DFT results

## La3Pt5Si (space group Imma)
r²SCAN results
worst-axis resistivity scaling figure of merit ρ0 × λ: 33.2 ×10⁻¹⁶ Ω m²

## rhombohedral Ge1 Mg2 Ni3 (space group R-3m)
r²SCAN results
worst-axis resistivity scaling figure of merit ρ0 × λ: 25.4 ×10⁻¹⁶ Ω m²